DFT results

| compound | space group | method | result | observed |
|---|---|---|---|---|
| Ca2Ti6O11N2 | Cm | r²SCAN shifted to the HSE06 gap | absorption threshold for vertical transitions at α = 1 μm⁻¹ 3.94 eV; calculated absorption threshold measured from the band-gap energy 0.34 eV; absorption threshold for vertical transitions at α = 10 μm⁻¹ 4.08 eV; α_direct at λ = 589 nm 0.00 per μm; theoretical maximum power conversion efficiency of a 0.5 μm thick solar cell from direct absorption 0.1 % | - |
| orthorhombic WTa11 | Cmmm, no. 65 | r²SCAN | average QTAIM charge of Ta 0.09 e; average QTAIM charge of W -0.94 e | - |
| cubic PuMgK2O6 | Fm-3m, no. 225 | r²SCAN | minimum plutonium–oxygen bond distance d_min 1.96 angstrom; minimum magnesium–oxygen bond distance d_min 2.11 angstrom; minimum potassium–oxygen bond distance d_min 2.88 angstrom | - |
| CoInF6 | P-1 | r²SCAN+U | average volume per atom 13.1 Å3/atom | - |
| SrYCuTeS2 | Cmcm | r²SCAN+rVV10 | minimum copper–sulfur bond distance d_min 2.32 angstrom; minimum copper–tellurium bond distance d_min 2.61 angstrom; minimum yttrium–sulfur bond distance d_min 2.75 angstrom; minimum strontium–sulfur bond distance d_min 3.03 angstrom | - |
| tetragonal Mn5MgO8 | I-4m2, no. 119 | r²SCAN+U shifted to the HSE06 gap | absorption threshold for vertical transitions at α = 1 μm⁻¹ 2.83 eV; calculated absorption threshold measured from the band-gap energy 0.06 eV; absorption threshold for vertical transitions at α = 10 μm⁻¹ 3.61 eV; α_direct at λ = 589 nm 0.00 per μm; theoretical maximum power conversion efficiency of a 0.5 μm thick solar cell from direct absorption 6.1 % | - |
| RbCrW2O8 | P-3m1 | r²SCAN+U shifted to the HSE06 gap | real part of the refractive index at 589 nm with the electric field perpendicular to c 1.84; c-axis refractive index at 589 nm 1.85 | - |
| trigonal DySrCsCl6 | P312, no. 149 | r²SCAN+rVV10 | hole eff. mass (ab plane) 14 m0; c-axis hole effective mass 7.9 m0 | - |
| orthorhombic InSr6Si2 | Immm, no. 71 | r²SCAN | E_f -0.40 eV per atom | - |
| sarcopside Fe3(PO4)2 | P21/c | r²SCAN+U shifted to the HSE06 gap | refractive index in the long-wavelength limit 1.74; clamped-ion dielectric permittivity ε(∞) 3.02; refractive index n (λ = 589 nm) 1.76; Δn (long-wavelength limit) 0.034; double refraction for 589 nm light 0.035; νd 48 | refractive index 1.675 (sarcopside, at 589 nm, least principal value, natural mineral) |
| monoclinic Ga3CuBa3 | C2/m, no. 12 | r²SCAN | total magnetic moment per atom 0.00 Bohr magnetons per atom | - |
| LaRh4O8 | C2/m | r²SCAN | total magnetic moment per atom 0.08 Bohr magnetons per atom | - |